Computed values

With r2SCAN, we obtain for Mg5Pd4Al (P4/mmm) an imaginary part of the interband dielectric function at 0.5 eV of 104, an imaginary part of the interband dielectric function at 0.75 eV of 46, an imaginary part of the interband dielectric function at 1 eV of 31, an imaginary part of the interband dielectric function at 1.25 eV of 23, an imaginary part of the interband dielectric function at 1.5 eV of 18 and an imaginary part of the interband dielectric function at 2 eV of 13.